Simulation summary

Formula, Case, Functional, Remark, Oxygen-17 quadrupolar coupling C_Q [MHz]
amorphous InGaZnO4 (a-InGaZnO4), "O atom (bonded to 1 In, 1 Ga and 1 Zn; 1.70 Å from the defect) at interstitial H (charge +1; as a hydroxyl; nearest metals Ga at 2.4 Å, Ga at 2.5 Å, In at 2.5 Å, In at 2.6 Å and Zn at 3.3 Å)", LAK on r2SCAN geometries, "such values missed their lab check; a learned potential made the glass; the sign means little, as η is near 1", -3.86